DFT results

RPBE//rev-vdW-DF2 gives the reaction Mo((CH3)3CN)2(N(CH3)2)2* → Mo((CH3)3CN)2(CH3NCH2)(N(CH3)2)* + H* on Mo(110) precovered with 24.0 B per nm² (1.75 nm² cell) (remark: the search may have missed a lower arrangement of the layer; the products may have a lower form, or attract) a reverse activation barrier from the separately adsorbed products of 0.58 eV. RPBE//rev-vdW-DF2 gives dissociation of adsorbed SiH2I2 into SiHI2* and H* on Si-terminated Mo3Si(110) bearing 3.0 CO per nm² (surface cell area 1.35 nm²) a reverse activation barrier from the separately adsorbed products of 0.09 eV, a TS energy vs. gas-phase reactant of -0.67 eV and a transition-state energy relative to that on the clean surface, both referenced to the gas phase of 0.14 eV. rev-vdW-DF2 predicts that the dissociation of adsorbed CHCHC into adsorbed CHC and CH on the Ru/Si-terminated (110) surface of CsCl-structured RuSi bearing 14.4 Si atoms per nm² (surface cell area 0.97 nm²) (remark: this method missed its lab check on clean surfaces' barriers; the surface itself rearranges; an adsorbed state may be short-lived; the barrier may be far too high, as the path may not begin at the reactant's lowest pose; the products may have a lower form, or attract) has a reverse activation barrier from the separately adsorbed products of 2.00 eV. r2SCAN+rVV10//rev-vdW-DF2 gives the reaction O2* → 2 O* on Rh(211) precovered with 1.7 acac per nm² (1.78 nm² cell, acac: acetylacetonate) (remark: the same calculation in rev-vdW-DF2 missed its lab check on clean surfaces' barriers; the slab's lower magnetic state isn't used) a reverse activation barrier from the separately adsorbed products of 2.87 eV. rev-vdW-DF2 gives the reaction SiH3CH3* → CH3* + SiH3* on Si-terminated tetragonal MoSi2(112) precovered with 8.1 Cl per nm² (1.24 nm² cell) (remark: this method missed its lab check on clean surfaces' barriers; the surface itself rearranges; the layer rearranges into a higher form than its reference, and a lower one may exist; the layer has a lower arrangement that the search missed; may include a further rebuilding of the surface) a reverse activation barrier from the separately adsorbed products of 1.65 eV. r2SCAN+rVV10//rev-vdW-DF2 predicts that the elementary step CH3CH2OH* → CH3CHOH* + H* on F-covered Ru(0001) with 11.8 preadsorbed F atoms per nm² (surface cell area 1.02 nm²) (remark: the same calculation in rev-vdW-DF2 missed its lab check on clean surfaces' barriers; includes a transfer of charge that depends on the cell, and is probably overstated) has a reverse activation barrier from the separately adsorbed products of 1.00 eV. RPBE//rev-vdW-DF2 predicts that the reaction SiH2Cl2* → SiHCl2* + H* on Co/Si-terminated CoSi(100) precovered with 1.3 iPr-amd per nm² (1.56 nm² cell, iPr-amd: N,N'-diisopropylacetamidinate) has a reverse activation barrier from the separately adsorbed products of 0.60 eV and a TS energy vs. gas-phase reactant of 0.09 eV. RPBE//rev-vdW-DF2 predicts that the cleavage of adsorbed RhCl(CO) to adsorbed RhCl plus adsorbed CO on Si-terminated MnP-type RhSi(011) (b < a < c) precovered to 15.2 Si per nm² (surface cell area 1.58 nm²) (remark: the surface itself rearranges; the barrier may be too high, as the path starts above the reactants' lowest state) has a reverse activation barrier from the separately adsorbed products of 0.38 eV. rev-vdW-DF2 gives the dissociation of HCN* into CH* and N* on the Si-terminated TaSi2(10-12) surface precovered with 7.9 Si atoms/nm² (surface cell area 1.53 nm²) (remark: this method missed its lab check on clean surfaces' barriers; the surface itself rearranges) a reverse activation barrier from the separately adsorbed products of 1.95 eV. RPBE//rev-vdW-DF2 predicts that the reaction W(CH3)* → W* + CH3* on Si-terminated tetragonal WSi2(112) precovered with 14.5 Si per nm² (surface cell area 1.24 nm²) (remark: an adsorbed state may be short-lived; the surface itself rearranges; the search may have missed a lower arrangement of the layer) has a reverse activation barrier from the separately adsorbed products of 1.97 eV. rev-vdW-DF2 gives the reaction Si3H8* → SiH3SiH2SiH2* + H* on Si-terminated CoSi2(111) precovered with 2.7 Me-amd per nm² (1.49 nm² cell, Me-amd: N,N'-dimethylacetamidinate) (remark: this method missed its lab check on clean surfaces' barriers; the layer rearranges into a lower form than its reference; the layer has a lower arrangement that the search missed) a reverse activation barrier from the separately adsorbed products of 1.58 eV. r2SCAN+rVV10//rev-vdW-DF2 predicts that SiI3OCH3* → SiI2OCH3* + I* on O-precovered, Si-terminated NbSi2(10-12) (11.7 O/nm²) (surface cell area 1.53 nm²) (remark: the same calculation in rev-vdW-DF2 missed its lab check on clean surfaces' barriers; the surface itself rearranges; the layer rearranges into a lower form than its reference; the layer rearranges into a higher form than its reference, and a lower one may exist; the layer has a lower arrangement that the search missed; may include a further rebuilding of the surface) has a reverse activation barrier from the separately adsorbed products of 2.32 eV. r2SCAN+rVV10//rev-vdW-DF2 predicts that SiH2I2* → SiH2I* + I* on Ni/Si-terminated NiSi(111) with 5.2 I/nm² preadsorbed (surface cell area 1.16 nm²) (remark: the same calculation in rev-vdW-DF2 missed its lab check on clean surfaces' barriers; the layer rearranges into a higher form than its reference, and a lower one may exist; an adsorbed state may be short-lived; the surface itself rearranges) has a reverse activation barrier from the separately adsorbed products of 1.50 eV. r2SCAN+rVV10//rev-vdW-DF2 predicts that H elimination from adsorbed SiH3Cl to adsorbed SiH2Cl on Si-terminated IrSi(011) (lattice axes b < a < c) carrying 19.1 Ir/nm² (surface cell area 1.57 nm²) (remark: the same calculation in rev-vdW-DF2 missed its lab check on clean surfaces' barriers; an adsorbed state may be short-lived; the saddle is mainly another motion than the bond's breaking) has a reverse activation barrier from the separately adsorbed products of 2.14 eV. rev-vdW-DF2 predicts that the reaction Si2Cl6* → 2 SiCl3* on Ni-terminated δ-Ni2Si(100) (axes b < a < c) precovered with 13.4 Si per nm² (surface cell area 1.05 nm²) (remark: this method missed its lab check on clean surfaces' barriers; the surface itself rearranges; a lower path, on which other bonds change too, may exist; only an estimate, as no saddle converged) has a reverse activation barrier from the separately adsorbed products of 2.43 eV. RPBE//rev-vdW-DF2 predicts that Al(CH3)3* → Al(CH3)2* + CH3* on CH3-precovered (7.5 nm⁻²) Al/Ni-terminated NiAl(110) (surface cell area 0.94 nm²) (remark: the layer rearranges into a higher form than its reference, and a lower one may exist; an adsorbed state may be short-lived; the layer rearranges into a lower form than its reference; the layer has a lower arrangement that the search missed; the barrier may be too high, as the path starts above the reactants' lowest state; the saddle has no imaginary mode on a rigid slab) has a reverse activation barrier from the separately adsorbed products of 0.98 eV. RPBE//rev-vdW-DF2 predicts that the reaction Si3H8* → SiH3SiH2* + SiH3* on Si-terminated PtSi(011) (axes b < a < c) precovered with 5.1 F per nm² (surface cell area 1.58 nm²) (remark: the barrier may be too high, as the path starts above the reactants' lowest state; the surface itself rearranges; the layer rearranges into a higher form than its reference, and a lower one may exist) has a reverse activation barrier from the separately adsorbed products of 3.51 eV and a TS energy vs. gas-phase reactant of 4.05 eV.